DFT-PBEsol gives Ti2CrCN2 (I4mm) (remark: not the ground state) a C13 of 117.7 GPa, a C33 of 623.0 GPa, a C44 of 159.3 GPa, a largest local spin magnetic moment μ_spin of 2.004 Bohr magnetons and a Poisson's ratio (Hill) of 0.220.
PBEsol+DMFT gives a sheet of CoTeI (Pmmn) (2 layers) a largest long-lived d-shell local moment in the paramagnetic state of 0.198 Bohr magnetons, a largest instantaneous d-electron local moment of 1.356 Bohr magnetons and a quasiparticle mass enhancement 1/Z of 1.560.
DFT-PBEsol gives the (110) surface of MgTm (Pm-3m) (5.4 Å film) an E_vac − EF of 3.37 eV.
DFT-HSE06 predicts that Ni3AuSn2Sb (P1) has a computed band gap of 0.00 eV.
r2SCAN-L predicts that substitutional tin on the phosphorus site in GaBPSb (P3m1) (1 of 9 replaced) (remark: doubtful) has a substitution energy E_sub of 2.21 eV.
r2SCAN+rVV10 gives substitutional chromium on the silicon site in Mg2SiO4 (magnesium orthosilicate) (Cmc21) (1 of 6 replaced) a substitution energy E_sub of 2.25 eV.
When undoped Cu2ZnGeS4 (stannite, I-42m) is measured, the band gap is 2.25 eV (300 K, direct). DFT-HSE06 predicts that substitutional platinum on the germanium site in stannite-type copper zinc germanium sulfide (1 of 4 replaced) has a computed widest DOS gap near the Fermi level EF of 0.671 eV and a computed occupied-unoccupied gap of 0.000 eV.
r2SCAN+rVV10 gives a (010)-oriented surface of Li3SbNi2O6 (C2/m) (13.4 Å thick) a valence band maximum below the vacuum level of 5.11 eV.